{"compound": "film of Im-3m potassium (110) on P21/c tantalum oxynitride (100)", "method": "r2SCAN+rVV10", "shortest nearest-neighbour distance across the interface [angstrom]": 2.56, "interface dipole Δ [eV]": -2.90}
{"compound": "GaS on GaTe", "method": "r2SCAN+rVV10", "interlayer binding energy per unit area [meV/Å²]": 11.9, "interlayer distance [angstrom]": 3.72, "interface dipole Δ [eV]": -0.0278}
{"compound": "F-43m cadmium telluride (110) with a Fd-3m lanthanum zirconate (110) overlayer", "method": "r2SCAN+rVV10 with HSE06 band edges", "valence band offset (La2Zr2O7 relative to CdTe) [eV]": -2.22, "conduction band offset (La2Zr2O7 relative to CdTe) [eV]": 2.03}
{"compound": "film of Fm-3m zirconium nitride (100) on I4/mcm barium ditelluride (112)", "method": "r2SCAN+rVV10", "shortest nearest-neighbour distance across the interface [angstrom]": 3.02, "interface dipole Δ [eV]": -1.06}
{"compound": "P-3m1 CaMg2Sb2(0001) on R-3c Al2O3(0001)", "method": "r2SCAN+rVV10", "separation work [J m⁻²]": 2.20, "shortest nearest-neighbour distance across the interface [angstrom]": 2.23, "interface dipole Δ [eV]": 1.14}
{"compound": "I4/mmm Ca4Sb2O (001) with a F-43m boron phosphide (110) overlayer", "method": "r2SCAN+rVV10 with HSE06 band edges", "valence band offset (BP relative to Ca4Sb2O) [eV]": 0.152, "conduction band offset (BP relative to Ca4Sb2O) [eV]": 0.738}
{"compound": "film of Fm-3m lead sulfide (100) on Fd-3m germanium (100)", "method": "r2SCAN+rVV10", "separation work [J m⁻²]": 0.770, "shortest nearest-neighbour distance across the interface [angstrom]": 3.13, "interface dipole Δ [eV]": -0.636}
{"compound": "film of Fm-3m lead (100) on Cmcm scandium monogermanide (010)", "method": "r2SCAN+rVV10", "separation work [J m⁻²]": 1.26, "shortest nearest-neighbour distance across the interface [angstrom]": 2.97, "ΔΦ (Pb relative to ScGe) [eV]": 0.972}
{"compound": "InxGa1−xAs (x = 0.5)/In0.625Al0.25Ga0.125P heterojunction, strained to InP (001)", "method": "HSE06 + spin-orbit coupling", "conduction band offset (In0.625Al0.25Ga0.125P relative to In0.5Ga0.5As) [eV]": 0.636, "valence band offset (In0.5Ga0.5As relative to In0.625Al0.25Ga0.125P) [eV]": 0.441, "theoretical band gap of In0.5Ga0.5As [eV]": 0.652, "theoretical band gap of In0.625Al0.25Ga0.125P [eV]": 1.73}
{"compound": "I4/mmm WSi2(101) on Cmme Pb2OClF(001), fit 4", "method": "r2SCAN+rVV10", "remark": "this method failed a lab check: work of separation", "separation work [J m⁻²]": 0.660}
{"compound": "P63/mmc Mg(0001) on C2/c Ba2ZnO3(001), fit 2", "method": "r2SCAN+rVV10", "shortest nearest-neighbour distance across the interface [angstrom]": 1.98, "interface dipole Δ [eV]": 2.63}
{"compound": "Pm-3m HoRh(110) on F-43m AlP(110)", "method": "r2SCAN+rVV10", "remark": "this method failed a lab check: work of separation", "separation work [J m⁻²]": 2.04}
{"compound": "β-AlGaO3/β-(AlxGa1−x)2O3 (x = 0.375) heterojunction, strained to β-AlGaO3 (001)", "method": "a dielectric-dependent hybrid + spin-orbit coupling", "remark": "this method failed a lab check: barrier for holes", "valence band offset (β-AlGaO3 relative to β-Al0.75Ga1.25O3) [eV]": -0.0741}
{"compound": "film of Pnma chrome carbide (001) on Cmcm zirconium disilicide (021)", "method": "r2SCAN+rVV10", "separation work [J m⁻²]": 3.55, "shortest nearest-neighbour distance across the interface [angstrom]": 1.96, "ΔΦ (Cr3C2 relative to ZrSi2) [eV]": -0.102}
{"compound": "Fm-3m RbCl(110) on I-42d CuGaSe2(110)", "method": "r2SCAN+rVV10", "separation work [J m⁻²]": 0.312, "shortest nearest-neighbour distance across the interface [angstrom]": 2.27, "interface dipole Δ [eV]": -1.46}
{"compound": "R-3m AgScO2(11-20) on Fm-3m ZrO2(111), fit 2", "method": "r2SCAN+rVV10", "separation work [J m⁻²]": 1.21, "shortest nearest-neighbour distance across the interface [angstrom]": 2.09, "interface dipole Δ [eV]": -0.911}
{"compound": "AlSr on amorphous ZrO2", "method": "DFT (r2SCAN)", "remark": "a learned potential made the glass", "work function of the metal surface exposed by separating the interface [eV]": 2.68, "unrelaxed work of separation [J m⁻²]": 2.37}
{"compound": "P-3m1 calcium magnesium nitride (0001) with a R-3m Sb2Te2Se (0001) overlayer", "method": "r2SCAN+rVV10 with HSE06 band edges", "valence band offset (Sb2Te2Se relative to CaMg2N2) [eV]": -0.200, "conduction band offset (Sb2Te2Se relative to CaMg2N2) [eV]": -3.30}
{"compound": "film of P6/mmm aluminum diboride (0001) on I-42m Zr3GeO8 (001)", "method": "r2SCAN+rVV10", "remark": "this method failed a lab check: work of separation", "separation work [J m⁻²]": 1.28}
{"compound": "Pnma GdAlO3(100) on Cc Cu2GeS3(010)", "method": "r2SCAN+rVV10", "separation work [J m⁻²]": 1.33, "shortest nearest-neighbour distance across the interface [angstrom]": 1.86, "interface dipole Δ [eV]": -1.50}
{"compound": "EuIr2As2", "space_group": "P4/nmm", "method": "DFT (r2SCAN)", "E_form [eV per atom]": -0.74}
{"compound": "InxGa1−xAs (x = 0.5625)/In0.3125Al0.4375Ga0.25As heterojunction, strained to InP (001)", "method": "HSE06 + spin-orbit coupling", "conduction band offset (In0.3125Al0.4375Ga0.25As relative to In0.5625Ga0.4375As) [eV]": 0.486, "valence band offset (In0.5625Ga0.4375As relative to In0.3125Al0.4375Ga0.25As) [eV]": 0.188, "theoretical band gap of In0.5625Ga0.4375As [eV]": 0.601, "theoretical band gap of In0.3125Al0.4375Ga0.25As [eV]": 1.27}
{"compound": "aluminum (111) bonded to Li-terminated γ-LiAlO2-structured lithium aluminate (101)", "method": "r2SCAN+rVV10", "remark": "this method failed a lab check: a work of adhesion's change between two substrates", "ideal work of separation (W_sep) [J m⁻²]": 0.820, "adhesion work (no more than twice the surface energy of the metal) [J m⁻²]": 0.815, "equilibrium contact angle [deg]": 102}
{"compound": "chromium (110) bonded to anti-CdI2-structured diniobium carbide (0001)", "method": "r2SCAN+rVV10", "ideal work of separation (W_sep) [J m⁻²]": 5.05, "interfacial distance [angstrom]": 2.39}